First-principles data

Within r2SCAN+rVV10, a (110) slab of Bi2Ti4O11 (bismuth tetratitanate) [C2/m, monoclinic] is found to have an electron affinity at the semilocal level of 3.78 eV and a semi-local DFT ionization potential (IP) of 6.33 eV.
The (101) surface of LaZn3Si [I4mm] was studied in PBEsol, where its surface energy per unit area equals 1.40 J m⁻².
Within r2SCAN+U, pyrophanite (MnTiO3) [R-3] is found to have a minimum optical phonon frequency at q = 0 of 164 1/cm.
Within r2SCAN, La4PdCu3 [Pm, monoclinic] is found to have a G of 12 GPa and a Young's modulus E of 34 GPa.
When GaAs (F-43m) is measured, the band gap is 1.35 eV (ZnS type, 298 K) and the density is 5.32 g/cm³ (semi-insulating). zinc blende gallium arsenide [F-43m, cubic] was studied in HSE06+D3, where its computed min. direct gap equals 1.61 eV, its density ρ equals 5.44 g/cm³ and its formation energy with respect to competing phases equals -423 meV per atom.
LiLaAs [P-6m2, hexagonal] was studied in r2SCAN+rVV10, where its cell volume per atom equals 22.3 Å^3/atom.
Within HSE06, Cu2BeGeTe4 [I-4, tetragonal] is found to have a cell volume per atom of 25.7 Å^3/atom.
Within the study of doping limits (r2SCAN, against HSE06's band edges), MgZr2O5 [Cmcm, orthorhombic] is found to have an n-type doping limit (E_CBM − E_F) of 0.56 eV and a p-type Fermi level limit above E_v of 2.28 eV.
Within r2SCAN, the LaMg5Zn2(100) surface [Immm, orthorhombic] is found to have a vacuum work function of 3.42 eV.
FeAl15Sn8O32 [P1, triclinic] was studied in a learned potential, harmonic, on a structure that the potential relaxed and DFT didn't, where its lowest Γ-point optical phonon frequency from a machine-learned potential (negative if imaginary) equals 45 1/cm, its highest Γ-point phonon frequency without LO-TO splitting (machine-learning potential) equals 979 1/cm, its phonon ω_min over cell-doubling q (ML potential, < 0 if imaginary) equals 35 1/cm, its largest imaginary phonon frequency from a machine-learning potential (given as negative, 0 if none) equals 0 1/cm, its phonon ω_max (MLIP) equals 989 1/cm and its first moment of the normalised phonon DOS from a machine-learned potential equals 421 1/cm.
Within r2SCAN, Ga3TeS3 [I-43m, cubic] is found to have an E_f of -0.48 eV atom⁻¹.
Dy3GaO6 [Cmc21, orthorhombic] was studied in HSE06 (remark: 4f levels left out), where its computed band gap equals 5.35 eV.
Ga2Te3 (gallium(III) telluride) [Cc, monoclinic] was studied in the study of doping limits (r2SCAN+rVV10, against HSE06's band edges), where its n-type doping limit (E_CBM − E_F) equals 0.20 eV and its p-type Fermi level limit above E_v equals -0.24 eV.
the BaPdIn2Sn(112) surface [I4mm, tetragonal] was studied in r2SCAN (remark: on the Pd side of (112), O next to Ba and In, H to Pd), where its r2SCAN energy of H2O fragments coadsorbed on neighboring sites equals -0.48 eV.
Experiment gives SnS (Pnma) a band gap of 1.1 eV (orthorhombic, approximate). SnS (tin monosulfide) [Pnma, orthorhombic] was studied in HSE06, where its computed band gap equals 0.97 eV.
Hg3TeS2 [C2, monoclinic] was studied in HSE06, where its computed band gap equals 1.38 eV.
K2BaO2 [P-3m1] was studied in HSE06, where its computed band gap equals 3.64 eV.
Cu(C5H3O2N2)(N3) [C2/c, monoclinic] was studied in r2SCAN+rVV10, where its total magnetic moment per atom equals 0.00 Bohr magnetons per atom.
Within r2SCAN, TaNb8 [I4/mmm, tetragonal] is found to have a compression modulus of 178 GPa.
Within r2SCAN, Ta3W [Immm, orthorhombic] is found to have a total magnetic moment per atom of 0.00 Bohr magnetons per atom.
Ta3Zn3C [Fd-3m] was studied in r2SCAN, where its compression modulus equals 191 GPa.
Within r2SCAN, MgV4Ru5 [P4/mmm, tetragonal] is found to have a density ρ of 8.89 g/cm³, a formation energy with respect to competing phases of 7 meV per atom, an E_coh of 5.53 eV atom⁻¹ and an electronic density of states at the Fermi level N(E_F) of 0.74 per eV per atom.
Within r2SCAN+rVV10, CsBSe3 [P21/c, monoclinic] is found to have an E_f of -0.71 eV atom⁻¹.
Within r2SCAN, Hg2CdSeS2 [Cm, monoclinic] is found to have a density ρ of 6.75 g/cm³, a formation energy with respect to competing phases of 27 meV per atom and an E_coh of 2.15 eV atom⁻¹.